Simulation summary

With PBEsol+D3(BJ), we obtain for monoclinic CdGeK₂SSe₃ (space group Cm, no. 8) (remark: doubtful: it includes the strain energy of another functional's geometry) an energy of mixing from K2CdGeSe4 and K2CdGeS4 in the I-42m structure of 3.724 meV/atom.
Calculations on monoclinic CdGeK₂S₂Se₂ (space group C2, no. 5) with B3LYP (remark: doubtful: it includes the strain energy of another functional's geometry) yield an energy of mixing from K2CdGeSe4 and K2CdGeS4 in the I-42m structure of 4.113 meV/atom.